Computed values

GeSi$_{15}$ (space group Amm2), (010) biaxial strain, ε = +0.5%; DFT (r2SCAN); average volume per atom: 20.4 A^3/atom
CdFeOS (space group R3m); PET-OMat-S (machine-learned potential) (remark: doubtful: it relaxed to a cell whose proportions differ from the given one's by over 8%); average volume per atom: 15.3 A^3/atom